Computed values

Task: estimate the SevenNet-0 (machine-learned potential) result for cubic NaLaHfNbO6 [No. 216].
Answer: formation energy -2.9 eV/atom